r2SCAN run on 3C-SiC, Y_Si defect, charge -1 finished: Y off-site displacement Δr = 0.01 Å